Simulation summary

calcium molybdate (CaMoO4) [I41/a] (lattice parameters set to SrMoO4 values) was studied in LDA, where its hole eff. mass (directional harmonic avg.) equals 2.298 m_0.
Within LDA, rock-salt LaP [Fm-3m] (at 6 GPa) is found to have an average DOS within approximately ±0.2 eV of the Fermi level of 0.151 states/eV per atom and a ⟨vF⟩ of 4.283 10⁵ m/s.
Hf2Cd [I4/mmm] was studied in PET-OMAD-S (machine-learned potential) (remark: without LO-TO splitting), where its highest phonon wavenumber at q = 0 (without LO–TO splitting) equals 141 cm^-1.
ZrSiC2 [P3m1] was studied in r2SCAN, where its mean atomic volume equals 13.4 Å³ per atom.